The reaction Si-C + H2S → Si-SH + H-C of one molecule with one Si-C bond in hydrogen-free a-SiOC containing 9 at.% carbon (Si₄₂C₁₀O₆₄ cell) (local environment of one typical 1.88 Å bond: 2 O and 2 C around the attacked Si, 4 Si around the leaving C, whose remaining bonds make 87°, 109° and 139° with that bond) was studied in r2SCAN+rVV10 (remark: barely checked against measurements; the glass is a bond-switching model; probably about 0.2 eV too low, to judge by coupled cluster on molecules), where its transition-state energy relative to the gas-phase molecule and pristine glass equals 1.84 eV and its barrier to reaction from the molecule's energetically most favourable state beside the bond equals 2.30 eV.
Within r2SCAN on r2SCAN+rVV10 geometries, the reaction Zr-O + NH3 → Zr-NH2 + H-O of one molecule with one Zr-O bond in amorphous-phase ZrSiO₄ (for one representative 1.99 Å Zr–O bond, attacked Zr coordinated by 6 O, leaving O by 3 Zr, at 107° and 119° to the breaking bond) (remark: barely checked against measurements; a learned potential made the glass; other bonds change too; probably about 0.2 eV too low, to judge by coupled cluster on molecules; the search is unsure in glasses with a metal; the attacked bond doesn't fully break) is found to have a transition-state energy relative to the gas-phase molecule and pristine glass of 2.18 eV and a barrier to reaction from the molecule's energetically most favourable state beside the bond of 1.73 eV.
Within r2SCAN on r2SCAN+rVV10 geometries, the reaction In-O + NH3 → In-NH2 + H-O of one molecule with one In-O bond in amorphous-phase In₂O₃ (single representative site, r(In–O) = 2.15 Å, 5 O on the attacked In, 4 In on the leaving O, angles to the bond 99°/102°/107°) (remark: barely checked against measurements; a learned potential made the glass; other bonds change too; probably about 0.2 eV too low, to judge by coupled cluster on molecules; the search is unsure in glasses with a metal; the attacked bond doesn't fully break) is found to have a transition-state energy relative to the gas-phase molecule and pristine glass of 2.72 eV.
The reaction Si-H + HBr → Si-Br + H2 of one molecule with one Si-H bond in hydrogenated amorphous silicon carbide (a-SiC:H, 42 at.% H, Si₄₀C₄₄H₆₀ cell) (one representative 1.49 Å bond, attacked Si coordinated by 2 H and 2 C, leaving H by 1 Si) was studied in r2SCAN on r2SCAN+rVV10 geometries (remark: barely checked against measurements; the glass is a bond-switching model; probably about 0.2 eV too low, to judge by coupled cluster on molecules), where its transition-state energy relative to the gas-phase molecule and pristine glass equals 1.89 eV and its barrier to reaction from the molecule's energetically most favourable state beside the bond equals 1.14 eV.
Within rev-vdW-DF2 on r2SCAN+rVV10 geometries, the reaction Si-N + HBr → Si-Br + H-N of one molecule with one Si-N bond in amorphous Si₂₈B₂₄N₅₄C₈H₁₀ cell representing SiBCN with 8 at.% H (for one typical Si–N bond of length 1.67 Å, Si bound to 3 N and 1 C, departing N bound to 3 Si, Si–N–Si angles of 124° and 140° to this bond) (remark: barely checked against measurements; the glass is a bond-switching model; other bonds change too; this glass's gap and easiest reactions may be those of defects; probably about 0.2 eV too low, to judge by coupled cluster on molecules; the attacked bond doesn't fully break) is found to have a transition-state energy relative to the gas-phase molecule and pristine glass of 6.38 eV and a barrier to reaction from the molecule's energetically most favourable state beside the bond of 0.20 eV.
Within r2SCAN+rVV10, the etch step (*NH)2(*O)Si(OH) + HF(g) + NH3(g) → (*NH)2(*O)SiF + H2O(g) + NH3(g) (HF replacing OH, with NH3 as the proton's relay) on a-Si₂N₂O with coverages of 1.7 nm⁻² for NH₂, 3.4 nm⁻² for OH and 3.4 nm⁻² for NH (Si site with initial bond lengths Si-O 1.62, 1.66 Å and Si-N 1.70, 1.73 Å, breaking the 1.62 Å bond, 1.18 nm² cell) (remark: this method missed its lab check on barriers; a higher saddle may lie on the way; its edge-sharing tetrahedra may be unusually reactive; one patch of a glass that a learned potential made; one site of one small amorphous model; the saddle covers only a later part of the step; the surface is metastable, as it has a lower form) is found to have an ETS (relative to separated reactants) of -0.44 eV.
The reaction Si-O + NH3 → Si-NH2 + H-O of one molecule with one Si-O bond in amorphous-phase HfSiO₄ (local geometry of one site selected for a low transition state: Si–O 1.6 Å, Si–O–Si 130°, 4 O nearest neighbours at the attacked Si, 2 Si at the leaving O) was studied in r2SCAN on r2SCAN+rVV10 geometries (remark: barely checked against measurements; a learned potential made the glass; probably about 0.2 eV too low, to judge by coupled cluster on molecules; the search is unsure in glasses with a metal; the attacked bond doesn't fully break), where its transition-state energy relative to the gas-phase molecule and pristine glass equals 0.53 eV.
Within rev-vdW-DF2//r2SCAN+rVV10, the reaction NH3(g) → NH2* + H* (dissociative adsorption; NH2 goes to the Ga atom and H to the N atom) at two bonded surface atoms (bare Ga and bare N) on clean GaN:Si (101̄0) (one Si on the closest like outermost-layer site not bonded to the site of interest) (surface cell area 1.32 nm²) (remark: r2SCAN+rVV10 missed its lab check on barriers) is found to have a TS energy vs. separated reactants of -0.73 eV and an energy barrier of the reverse step of 1.18 eV.
The reaction O-H* + GaMe3 → O-GaMe2* + CH4 (first ligand exchange) on hydroxylated monoclinic HfO2(-111), with 2.3 terminal OH, 2.3 bridging OH and 2.3 H2O per nm² (1.31 nm² cell) was studied in rev-vdW-DF2//r2SCAN+rVV10 (remark: r2SCAN+rVV10 missed its lab check on barriers), where its TS energy vs. separated reactants equals -0.16 eV and its reverse activation energy from the adsorbed products equals 1.89 eV.
The reaction O-AlMeCl* + OH → O-AlCl(OH)* + Me (ligand's substitution by a radical; following O-H* + AlMe2Cl → O-AlMeCl* + CH4; the grafted Al is bonded to one O and one OH of the surface) on α-cristobalite SiO₂(101) with 4.9 Q3 silanols (single Si-OH) per nm² (surface cell area 1.63 nm²) was studied in RPBE//r2SCAN+rVV10 (remark: not checked against measurements; a barrierless path may exist; the saddle may be that of another motion), where its TS energy vs. separated reactants equals -1.17 eV and its reverse activation energy from the adsorbed products equals 0.66 eV.
Within r2SCAN on r2SCAN+rVV10 geometries, the reaction B-N + H2S → B-SH + H-N of one molecule with one B-N bond in sp²-bonded amorphous phase of BN (for one representative 1.42 Å B–N bond, attacked B coordinated by 3 N, leaving N by 3 B, at 102° and 115° to the breaking bond) (remark: barely checked against measurements; the glass is a bond-switching model; probably about 0.2 eV too low, to judge by coupled cluster on molecules; the attacked bond doesn't fully break) is found to have a transition-state energy relative to the gas-phase molecule and pristine glass of 2.25 eV and a barrier to reaction from the molecule's energetically most favourable state beside the bond of 1.79 eV.
The reaction Se-Se + H2O → Se-OH + H-Se of one molecule with one Se-Se bond in amorphous As2Se3 (at one 2.31 Å bond picked as typical, with the attacked Se bonded to 1 Se and 1 As, and the leaving Se to 1 Se and 1 As at an angle of 103° to the bond) was studied in r2SCAN+rVV10 (remark: barely checked against measurements; a learned potential made the glass; other bonds change too; probably about 0.2 eV too low, to judge by coupled cluster on molecules), where its transition-state energy relative to the gas-phase molecule and pristine glass equals 1.38 eV and its barrier to reaction from the molecule's energetically most favourable state beside the bond equals 1.91 eV.
The reaction Ta-O + CH3OH → Ta-OCH3 + H-O of one molecule with one Ta-O bond in amorphous Ta2O5 (at one 2.03 Å bond picked as typical, with the attacked Ta bonded to 6 O, and the leaving O to 3 Ta at angles of 130° and 135° to the bond) was studied in r2SCAN+rVV10 (remark: barely checked against measurements; a learned potential made the glass; other bonds change too; probably about 0.2 eV too low, to judge by coupled cluster on molecules; the search is unsure in glasses with a metal; the attacked bond doesn't fully break), where its transition-state energy relative to the gas-phase molecule and pristine glass equals 1.98 eV.
The reaction Al-O + CH3OH → Al-OCH3 + H-O of one molecule with one Al-O bond in amorphous LaAlO3 (lowest found in a search over such bonds) was studied in r2SCAN on r2SCAN+rVV10 geometries (remark: barely checked against measurements; a learned potential made the glass; probably about 0.2 eV too low, to judge by coupled cluster on molecules; the search is unsure in glasses with a metal; the molecule may have easier ways to react; the attacked bond doesn't fully break), where its transition-state energy relative to the gas-phase molecule and pristine glass equals 0.96 eV.
The reaction Si-CH3 + H2S → Si-SH + CH4 of one molecule with one Si-CH3 bond in organosilicate glass (SiCOH) in porous form (methyl:Si = 2:3, cell formula Si₂₇C₁₈O₄₅H₅₄) (at one 1.84 Å bond picked as typical, with the attacked Si bonded to O at 1.62, O at 1.62, O at 1.64 and C at 1.84 Å, and the leaving C to H at 1.09, H at 1.09, H at 1.10 and Si at 1.84 Å at angles of 111°, 111° and 111° to the bond) was studied in r2SCAN on r2SCAN+rVV10 geometries (remark: barely checked against measurements; the glass is a bond-switching model; probably about 0.2 eV too low, to judge by coupled cluster on molecules), where its transition-state energy relative to the gas-phase molecule and pristine glass equals 2.44 eV and its barrier to reaction from the molecule's energetically most favourable state beside the bond equals 2.58 eV.
The reaction Si-O + CH3OH → Si-OCH3 + H-O of one molecule with one Si-O bond in BPSG (Si₂₈B₆P₄O₇₅ model, Si:B:P = 14:3:2) (at one 1.63 Å bond selected for a low transition-state energy, attacked Si coordinated by 4 O, leaving O by 1 P and 1 Si, Si–O–P angle 151°) was studied in r2SCAN on r2SCAN+rVV10 geometries (remark: barely checked against measurements; the glass is a bond-switching model; probably about 0.2 eV too low, to judge by coupled cluster on molecules), where its transition-state energy relative to the gas-phase molecule and pristine glass equals 0.58 eV and its barrier to reaction from the molecule's energetically most favourable state beside the bond equals 0.84 eV.
The reaction N2H4(g) → NH2* + NH2* (dissociative adsorption; NH2 goes to the Al adatom and NH2 to the Al rest atom) at an adatom and the nearest rest atom (bare Al and bare Al) on 2×2 Al adatom structure of clean AlN(0001) (surface cell area 1.00 nm²) was studied in HSE06-D3(BJ)//r2SCAN+rVV10 (remark: r2SCAN+rVV10 missed its lab check on barriers), where its TS energy vs. separated reactants equals -1.16 eV and its energy barrier of the reverse step equals 3.81 eV.
The etch step Cl(g) → Cl (on its neighbour Si), with the surface's C-Si (the named bond) parted (the first reaction of Cl• near the C-Si dimer bond of (*Si)2(*SiCl)CCl; C in place of the reacting Si atom) on Si(100)-(2×1):Cl with one Cl on each dimer atom (surface unit cell of 1.18 nm²) was studied in HSE06-D3(BJ)//r2SCAN+rVV10 with a ωB97M-V cluster correction (remark: r2SCAN+rVV10 missed its lab check on barriers; another bond may react more easily; semilocal DFT tends to lower or remove radicals' barriers; the etchant has already bound at the start; the saddle may be that of another motion; without the halogen atom's spin-orbit coupling), where its ETS relative to the separated reactants equals -0.15 eV.
Within r2SCAN on r2SCAN+rVV10 geometries, the reaction Si-Si + H2S → Si-SH + H-Si of one molecule with one Si-Si bond in a-Si:H (10% H, H₁₂Si₁₀₈ cell) (one site selected for a low TS, d(Si–Si) = 2.35 Å, neighbors: 4 Si (attacked atom), 4 Si (leaving atom), angles to the bond at the leaving atom = 99°, 104°, 119°) (remark: barely checked against measurements; a learned potential made the glass; some cells of the glass have a lower form; probably about 0.2 eV too low, to judge by coupled cluster on molecules; the highest of 2 saddles) is found to have a transition-state energy relative to the gas-phase molecule and pristine glass of 0.79 eV.